{"compound": "WTa2Ru5", "space_group": "Fmm2", "method": "HISS", "mean density of states in a window of roughly ±0.4 eV centred on E_F [states/eV per atom]": 0.532}
{"compound": "iridium", "system": "Re(Ir) center, doped with 1.85% rhenium", "method": "PBEsol", "mean density of states in a window of roughly ±0.4 eV centred on E_F [states/eV per atom]": 0.860}
{"compound": "rhombohedral BaAg3Te3", "space_group": "R-3", "system": "neutral V(Te) center, 28-atom host supercell", "method": "r²SCAN", "mean density of states in a window of roughly ±0.4 eV centred on E_F [states/eV per atom]": 0.441}
{"compound": "tetragonal Pd12In3Sb", "space_group": "P4/mmm", "method": "r²SCAN", "mean density of states in a window of roughly ±0.4 eV centred on E_F [states/eV per atom]": 0.594}
{"compound": "triclinic MgHfZn11", "space_group": "P-1", "method": "r2SCAN+SOC", "mean density of states in a window of roughly ±0.4 eV centred on E_F [states/eV per atom]": 0.213}
{"compound": "tetragonal Ta4FeP", "space_group": "P4/mcc", "method": "r2SCAN+SOC", "mean density of states in a window of roughly ±0.4 eV centred on E_F [states/eV per atom]": 0.726}
{"compound": "tetragonal TaRh2Ga", "space_group": "P4/mmm", "method": "SOGGA", "mean density of states in a window of roughly ±0.4 eV centred on E_F [states/eV per atom]": 0.478}
{"compound": "orthorhombic W3RhB3", "space_group": "Cmcm", "method": "r2SCAN-L", "mean density of states in a window of roughly ±0.4 eV centred on E_F [states/eV per atom]": 0.410}
{"compound": "LaCu10In", "space_group": "Pmmm", "system": "Pd substituting for Cu (site 3 of 5), 1 in 20", "method": "HSE06", "mean density of states in a window of roughly ±0.4 eV centred on E_F [states/eV per atom]": 0.321}
{"compound": "Ti2Ni9Sb", "space_group": "P4/mmm", "system": "neutral Ni vacancy (site 2 of 4), 48-atom cell", "method": "r2SCAN+rVV10", "mean density of states in a window of roughly ±0.4 eV centred on E_F [states/eV per atom]": 0.483}
{"compound": "tetragonal Sr2PdNi3As4", "space_group": "P-4m2", "method": "HSE06", "mean density of states in a window of roughly ±0.4 eV centred on E_F [states/eV per atom]": 0.433}
{"compound": "orthorhombic MgRuAs", "space_group": "Pnma", "system": "neutral V(Ru) center, 24-atom host supercell", "method": "r2SCAN+SOC", "mean density of states in a window of roughly ±0.4 eV centred on E_F [states/eV per atom]": 0.412}
{"compound": "cubic RhZn7", "space_group": "Fm-3m", "system": "neutral C(i) center, 32-atom host supercell", "method": "OFR2", "mean density of states in a window of roughly ±0.4 eV centred on E_F [states/eV per atom]": 0.303}
{"compound": "hexagonal Y3InO", "space_group": "P63/mmc", "system": "La(Y) center, doped with 16.7% lanthanum", "method": "r²SCAN", "mean density of states in a window of roughly ±0.4 eV centred on E_F [states/eV per atom]": 0.796}
{"compound": "VIn31", "space_group": "I4/mmm", "method": "PBEsol", "mean density of states in a window of roughly ±0.4 eV centred on E_F [states/eV per atom]": 0.483, "spin polarization P close to the Fermi level [%]": 7.53, "largest atomic spin magnetic moment [μ_B]": 2.793}
{"compound": "hexagonal Mn4ZnN3", "space_group": "P63/mmc", "method": "SCAN+rVV10", "mean density of states in a window of roughly ±0.4 eV centred on E_F [states/eV per atom]": 0.482, "spin polarization P close to the Fermi level [%]": 10.02, "largest atomic spin magnetic moment [μ_B]": 3.690}